## gaseous SiF2(OH)2, name: difluorodihydroxysilane
binary-encounter-Bethe (BEB) theory on G0W0 levels//ωB97X-D3(BJ) results
remark: not checked against measurements
total electron-impact ionization cross section at 15 eV: 0.153 Å²
total electron-impact ionization cross section at 20 eV: 1.34 Å²
total electron-impact ionization cross section at 30 eV: 3.93 Å²
total electron-impact ionization cross section at 50 eV: 6.70 Å²
total electron-impact ionization cross section at 70 eV: 7.81 Å²
total electron-impact ionization cross section at 100 eV: 8.24 Å²

## single-layer NbOI2 sheet with the NbOI2-type lattice, strain of +2% along the halogen-bridged axis, metal-oxygen chain lattice constant held, relaxed from polar initial positions
PBEsol with spin-orbit coupling results
remark: not checked against measurements
VBM at Γ relative to the vacuum level above: -5.167 eV
E_CBM(Γ) − E_vac (top side): -4.591 eV

## aqueous [Fe(C2H5O7P2)(H2O)4]⁻ ion, octahedral, quintet, ligand bound by 2 phosphoryl O, protonated at alcohol O and phosphoryl O; ligand, in any protonation state: 1-hydroxyethane-1,1-diphosphonate
B3LYP-D4/C-PCM with no outer waters results
shortest Fe–O(phosphoryl) bond length: 2.027 Å
longest bond length from Fe to the ligand's phosphoryl O: 2.169 Å
distance from Fe to the nearest coordinated water oxygen: 2.179 Å
longest Fe–O(H2O) bond: 2.229 Å

## amorphous In-Ga-Zn oxide (In:Ga:Zn = 1:4:1), O atom (bonded to 3 Ga; 3.83 Å from the defect) at interstitial H (charge -1; as a hydroxyl; nearest metals Zn at 2.4 Å, Ga at 2.5 Å, In at 2.6 Å, Zn at 2.7 Å and Zn at 2.7 Å)
r²SCAN results
remark: not checked against measurements; a learned potential made the glass; it may ionize in a larger cell; metals trap two of the electrons, and in HSE06 such forms are almost never as stable as charge +1; without the cell's charged background, about 0.2 eV higher per unit of positive charge; with the core hole its sign may differ
O 1s XPS binding energy shift (initial-state approximation) referenced to the mean of all O sites in the defect-free film: 0.28 eV
O 1s binding energy shift in the initial-state approximation, relative to the same atom without the defect: 0.31 eV

## N2H4(ads) → NH2NH(ads) + H(ads) on Ir(111) at a CH2CHCH2 precoverage of 2.9 nm⁻², 1.03 nm² surface supercell
harmonic transition-state theory on r2SCAN+rVV10//rev-vdW-DF2 results
remark: the same calculation in rev-vdW-DF2 missed its lab check on clean surfaces' barriers; the layer rearranges into a higher form than its reference, and a lower one may exist
common logarithm of the rate constant of the back reaction in s⁻¹ per site, at 300 °C and unit coverages: 3.8

## reaction Ru(tmm)(CO)3* → Ru(tmm)(CO)2* + CO* on Ru(10-15) precovered with 8.9 CO per nm², 1.69 nm² cell, tmm: trimethylenemethane
optB88-vdW//rev-vdW-DF2 results
remark: the same calculation in rev-vdW-DF2 missed its lab check on clean surfaces' barriers; an adsorbed state may be short-lived
activation energy from the adsorbed reactant: 0.13 eV

## a-In-Zn-O (cation ratio In:Zn = 2:1), O atom (neighbours In at 2.12 Å (which has 5 O), In at 2.13 Å (5 O), In at 2.42 Å (5 O), In at 2.49 Å (6 O); 2.44 Å from the defect) at an O vacancy (charge +2; the missing O was bonded to 4 In; nearest metals In at 2.4 Å, In at 2.4 Å, In at 2.7 Å, In at 2.9 Å and Zn at 3.6 Å)
r²SCAN results
remark: not checked against measurements; a learned potential made the glass; without the cell's charged background, about 0.2 eV higher per unit of positive charge; with the core hole its sign may differ
O 1s XPS binding energy shift (initial-state approximation) referenced to the mean of all O sites in the defect-free film: 0.19 eV
O 1s binding energy shift in the initial-state approximation, relative to the same atom without the defect: 0.67 eV

## In2O3 (Ia-3) with Nb on 1.56% of the In sites (4.8×10²⁰ cm⁻³), periodic array of neutral dopants, site beside 6 O, at the undoped r2SCAN lattice, site symmetry 2, no spin-orbit coupling
TASK on r2SCAN geometries results
remark: not checked against measurements; the Fermi level is uncertain
EF − EC: 1.087 eV

## zircon (ZrSiO4), V_O–Y_Zr, most stable geometry for each charge state
HSE06 results
remark: not checked against measurements
trap level Et − Ev (1+/1−): 3.66 eV
linear pressure coefficient of ε(+1/-1) − E_VBM: -11 meV/GPa
pressure derivative of the (+1/-1) level depth below the conduction-band minimum: 39 meV/GPa

## wurtzite GaN, V_N–S_N, charge +1, C1 symmetry, local vibrational mode: the highest of 3, in a phonon gap
r²SCAN results
remark: its lab check passed, but had no case like this
mode frequency (harmonic): 399 cm^-1
harmonic vibrational wavenumber after ³²S → ³⁴S isotopic substitution at the S atom of the defect: 390 cm^-1

## monoclinic ZrO2 (space group P21/c), Al on Zr's site next to N on O's site, charge +1, spin 1/2, on the O site with 3 Zr at a mean 2.09 Å, about C1 symmetry, nucleus: Zr with 7 O at 2.01 to 2.37 Å, 2.97 Å from the atom with the most spin
HSE06 results
remark: this charge is never the stable one; the isotropic part is numerically unsure by about 3 MHz; the isotropic part lacks core polarization
smallest-magnitude principal value of the ⁹¹Zr hyperfine tensor: -2.76 MHz
⁹¹Zr hyperfine interaction tensor eigenvalue of second-largest magnitude: -2.90 MHz
⁹¹Zr hyperfine interaction tensor eigenvalue of greatest magnitude: -7.92 MHz

## 4H-SiC (space group P63mc), N on C's site next to N on C's site, in its lowest form at each charge
HSE06 results
remark: the pair may not be bound; not checked against measurements
trace of the relaxation volume tensor for q = +1, EF at the VBM: -4.6 Å^3
relaxation volume for q = +1, EF at the CBM: -4.2 Å^3
dE_f/dε_∥ ((001) biaxial strain, tension positive, charge state +1, EF = E_VBM): 51 meV/%
strain derivative of the defect formation energy for uniaxial stress along [100] (tensile strain positive), charge state +1, EF at the VBM, minimum over defect orientations: 0 meV/%
maximum strain derivative of the defect formation energy over orientations, uniaxial tension along [100], charge state +1, Fermi level at the VBM: 60 meV/%

## β-Si3N4(0001) with 6.0 NH2 and 6.0 NH per nm², etch step (*N)2(*NH)SiF + HF(g) → (*N)2SiF2···*NH2 (HF adding across the Si-N back bond (to *NH), with a neighbouring group of the surface as the proton's relay), 1.50 nm² cell
transition-state theory on r2SCAN+rVV10 results
remark: this method missed its lab check on barriers; a higher saddle may lie on the way; other bonds change too
log10 of the rate per empty site in s⁻¹ for gas-phase reactant at 1 Torr crossing the barrier at 250 °C: -3.3
log10 of the rate per empty site in s⁻¹ for gas-phase reactant at 1 Torr crossing the barrier at 600 °C: -1.3
log10 of the first-order rate constant in s⁻¹ for reaction of the adsorbed reactant at 25 °C: -10.3
log10 of the first-order rate constant in s⁻¹ for reaction of the adsorbed reactant at 250 °C: -0.8
log10 of the first-order rate constant in s⁻¹ for reaction of the adsorbed reactant at 600 °C: 4.3

## HfC (space group Fm-3m), Ga impurity, rich limits from the elemental reference phases or the onset of spontaneous vacancy formation, neglecting secondary compound phases
RPBE on r2SCAN geometries results
remark: the same calculation in r2SCAN missed its lab check
activation energy for C-vacancy-mediated diffusion at equilibrium under Hf-rich conditions, referenced to the most stable site: 2.96 eV
equilibrium activation energy Q for diffusion via C vacancies in the C-rich limit, measured from its lowest-energy site: 4.21 eV

## cubic SrTiO3 (space group Pm-3m), As on O's site, in the growth that favours it most, with chemical potentials relative to the elements of -0.14 eV for As and -4.27 eV for O
r2SCAN with HSE06 band edges results
remark: an unsure finite-size correction; not checked against measurements
formation energy (charge +7, Fermi level at VBM): -8.52 eV

## CdTe (space group F-43m), strained along the (111) plane normal, no lateral cell relaxation
HSE06 on r2SCAN geometries results
remark: not checked against measurements
ideal strength under uniaxial strain (estimated at the r2SCAN peak strain): 5.78 GPa